DFT results

Formula & Case & Theory & Average QTAIM charge of the Al atoms directly bonded to it before the impulse [e] & Average QTAIM charge of the O atoms directly bonded to it before the impulse [e] \\
\hline
pristine Al(111) after an uptake of 7.3 O atoms nm⁻² & recoil ejection of AlO from the surface, kick along the outward normal to the group AlO as a whole with ligands that it shared with its neighbours, which has 8 Al-Al, 1 Al-O and 2 O-Al bonds to the surface and whose Al lies 0.70 Å below the highest atom, 0.83 nm² cell at 0 K & DFT (r2SCAN) & 0.59 & -1.74 \\